Within HSE06, tetragonal CaHMgSb (No. 129) (on the lattice of CaMgBiH) is found to have a computed smallest valence-to-conduction band gap at the same k-point of 1.632 eV.
Pb2HfTiO6 (Imm2) was studied in HISS+SOC, where its computed smallest valence-to-conduction band gap at the same k-point equals 3.799 eV, its orientationally averaged effective hole mass (harmonic average) equals 1.156 mₑ, its G_Hill equals 59.75 GPa, its polycrystalline Young's modulus (Hill) equals 155.4 GPa, its polycrystalline Poisson's ratio ν (Hill average) equals 0.301 and its longitudinal acoustic velocity (polycrystalline average) equals 4.881 km/s.
orthorhombic O8Si3Ti (No. 47) was studied in r2SCAN, where its computed smallest valence-to-conduction band gap at the same k-point equals 1.494 eV.
GeNiZr half-Heusler was studied in LDA (VWN), where its computed smallest valence-to-conduction band gap at the same k-point equals 0.989 eV.
Within HSE06, MnSiO3 (R-3) (on the lattice of MnGeO3) is found to have a computed smallest valence-to-conduction band gap at the same k-point of 4.724 eV and a maximum local spin moment of 4.399 μB.
Within PBEsol, scheelite-type BaO4W (+3% biaxial strain in the (001) plane) is found to have a computed smallest valence-to-conduction band gap at the same k-point of 4.687 eV.
zinc-blende GaN (No. 216) (-1.5% uniaxial strain along [111]) was studied in HSE06, where its computed smallest valence-to-conduction band gap at the same k-point equals 2.993 eV. Experiment gives unstrained GaN (β, F-43m) a band gap of 3.23 eV (300 K, direct).
Within HSE06, rhombohedral RaSe2Sr (No. 166) is found to have a computed smallest valence-to-conduction band gap at the same k-point of 3.330 eV.